At the Boltzmann equation in r2SCAN+U level, CoNi$_2$O$_6$Rb (P$\bar{3}$1m, no. 162) (temperature: 300) shows a mean lattice thermal conductivity at 300 K by the Boltzmann equation in r2SCAN+U of 40.64 W/(m K) and a share of the lattice thermal conductivity that is tunnelling between modes at 300 K by the Boltzmann equation in r2SCAN+U of 2 %.